First-principles data

LAK predicts that Sc$_2$Ge$_2$S$_5$ (space group P-3m1) has a theoretical smallest direct gap of 1.353 eV.